Crystal	Space group	Case	Functional	Volume [Å³/atom]
SnBr2I2	C2/c, No. 15	at 4.5 GPa	LDA	30.1
ZrSe	P4/nmm	-	rVV10	21.4
SnGe2	P-3m1	+0.5% biaxial strain in the (0001) plane	HSE12	26.8
NbPd2	Immm, No. 71	-	rVV10	16.4